Computed values

[r²SCAN] ZrAgZn10 in Pmmm: states at the Fermi level = 0.23 per eV per atom
[r²SCAN] PaCo2SiC in Cmcm: states at the Fermi level = 0.61 per eV per atom
[r²SCAN] Zr4RuCu3 in P4/mmm: states at the Fermi level = 0.94 per eV per atom
[r²SCAN] Pu2Pt in Pnma: states at the Fermi level = 1.46 per eV per atom